Crystal	Space group	System	Method	Remark	Net moment [μB per atom]
V2MnFeRu4	I4/mmm	-	PBEsol	-	0.82
Ti4NbCo	P4/mmm	+6.75% [001]/[100] shear strain	mBEEF	-	0.07
BaAg2MoS4	I222	-	BLYP	not the ground state	0.23
Fe3GaSi2	P6/mmm	-1.6% equibiaxial strain in (0001)	r²SCAN+SOC	-	0.00